{"formula": "hafnium-doped wurtzite AlN (18.8% of the cation sites) with 6.25% compensating cation vacancies", "case": "cell and ions relaxed to zero stress, one Al36Hf9N48 SQS cell, single ferroelectric domain", "xc": "PBEsol", "remark": "not checked against measurements", "stiffness coefficient C11 [GPa]": 289, "stiffness coefficient C12 [GPa]": 128, "stiffness coefficient C13 [GPa]": 108, "stiffness coefficient C33 [GPa]": 204, "stiffness coefficient C44 [GPa]": 88}
{"formula": "C11b MoSi2(110)/F/C11b MoSi2(110) junction with 11.3 F atoms/nm²", "case": "bottom layer named first, in-plane close-packed directions parallel", "xc": "RPBE", "remark": "the same calculation in r2SCAN missed its lab check; an idealized interface; the parted faces rebuild; a small or negative work is unsure", "work of separation W_sep at the weakest plane [J/m2]": 0.06}
{"formula": "amorphous SiO2 with an OH coverage of 4.1 nm⁻²", "case": "etch step (*O)SiF3 + HCl(g) → *OH + SiClF3(g) (HCl breaking the last Si-O back bond; once the site has reacted with 2 HF), initial bond lengths at one Si site: Si–F 1.56, 1.57, 1.57 Å, Si–O 1.60 Å, cell area 1.45 nm²", "xc": "r2SCAN+rVV10", "remark": "one patch of a glass that a learned potential made; one site of one small amorphous model; the surface is metastable, as it has a lower form", "equilibrium length of the newly formed O-H bond in the optimized product structure [Å]": 0.97}
{"formula": "amorphous Ga2O3", "case": "O atom (bonded to 3 Ga; 2.98 Å from the defect) at an O vacancy (charge +2; the missing O was bonded to 2 Ga; nearest metals Ga at 2.4 Å, Ga at 2.7 Å, Ga at 3.0 Å, Ga at 3.3 Å and Ga at 3.5 Å)", "xc": "r²SCAN", "remark": "not checked against measurements; a learned potential made the glass; without the cell's charged background, about 0.2 eV higher per unit of positive charge; with the core hole its sign may differ", "initial-state oxygen 1s core-electron binding energy minus its mean value in the film without defects [eV]": 0.14, "initial-state oxygen 1s core-electron binding energy minus that of the same atom without the defect [eV]": 0.34}
{"formula": "Si0.5Ge0.5(100)-(2×1) with one H per dimer atom", "case": "etch step (*Ge)GeH3 + H(g) → *Ge• + GeH4(g) (H• breaking the last Ge-Ge back bond; once the site has reacted with 2 H2), 1.22 nm² surface cell", "xc": "HSE06-D3(BJ)//r2SCAN+rVV10", "remark": "not checked against measurements; one random arrangement of the alloy", "ΔE (separated reactants → separated products) [eV]": -1.18}
{"formula": "Al", "sg": "No. 225", "case": "Si_Al-H_i pair, cell with 108 lattice sites, defect–defect distance 2.25 Å, 4 bridging host atoms, H 5-fold coordinated to Al", "xc": "r²SCAN", "remark": "not checked against measurements", "E_bind (> 0 attractive, < 0 repulsive) [eV]": -0.140}
{"formula": "Al in place of one Si atom 0.4 Å below the Sc-terminated ScSi(010) surface", "case": "axes c < a < b", "xc": "BEEF-vdW on rescaled rev-vdW-DF2 geometries", "remark": "the same calculation in rev-vdW-DF2 missed its lab check on pure metals; run without spin, though it may be magnetic", "Al_Si defect formation energy with chemical potentials from solid Al and solid Si [eV]": 0.64}
{"formula": "gas-phase dissociation HNsBu2 → CH3CHNHCH(CH3)CH2CH3 + C2H5", "case": "parent molecule: di-sec-butylamine", "xc": "r2SCAN-D4//ωB97X-D3(BJ)", "remark": "not checked against measurements", "bond dissociation energy at 0 K [eV]": 2.92}